Simulation summary

compound	space group	system	method	remark	result
HfSi₂GeS₈	No. 35	-	DFT (PBEsol)	-	density of states within about 0.4 eV of the Fermi level 0.235 states/eV per atom
ordered Ba₀.₅Sr₀.₅Bi₅	No. 12	-	vdW-DF2	-	density of states within about 0.4 eV of the Fermi level 0.534 states/eV per atom
V₂CrMo₂	No. 107	-	BEEF-vdW	-	density of states within about 0.4 eV of the Fermi level 0.739 states/eV per atom; energy of mixing from V2Cr3 and V2Mo3 in the I4/mmm structure 25.45 meV/atom
ZrTiGe	No. 139	-	optB88-vdW	-	density of states within about 0.4 eV of the Fermi level 0.994 states/eV per atom
Lu₆N₃S₂O	No. 12	-	HSE12s+SOC	-	density of states within about 0.4 eV of the Fermi level 0.225 states/eV per atom
CaMgScAg₃	No. 139	-	GAM	-	density of states within about 0.4 eV of the Fermi level 0.744 states/eV per atom; energy of mixing from Ca2ScAg3 and Mg2ScAg3 in the P4/mmm structure 7.443 meV/atom
PtAg₂Au	No. 123	-	DFT-LDA	-	density of states within about 0.4 eV of the Fermi level 0.348 states/eV per atom
Sn₃Ge₁₁	No. 160	-	SOGGA	-	density of states within about 0.4 eV of the Fermi level 0.084 states/eV per atom
C₂V₃Mo	No. 164	-	DFT (PBEsol)	-	density of states within about 0.4 eV of the Fermi level 0.547 states/eV per atom; shear modulus (Hill average) 140.3 GPa; Young's modulus (Hill average) 354.0 GPa; elastic constant C11 491.3 GPa; elastic constant C12 119.3 GPa; elastic constant C13 132.3 GPa
Ta2Sn2S7Se	P3m1	+0.75% uniaxial strain along [11-20]	HSE06+D3(BJ)	-	density of states within about 0.4 eV of the Fermi level 0.238 states/eV per atom; energy relative to the unstrained cell 0.503 meV/atom; uniaxial stress, positive in tension 1.032 GPa
Sr4Pd4SbAs3	Imm2	-	DFT (PBEsol)	doubtful	density of states within about 0.4 eV of the Fermi level 0.617 states/eV per atom
Sn₄Ge₃PbSi₂	No. 160	-	HSE06 hybrid DFT	-	density of states within about 0.4 eV of the Fermi level 0.067 states/eV per atom; energy of mixing from Sn4Ge3Si3 and Sn4Ge3Pb3 in the R3m structure 34.20 meV/atom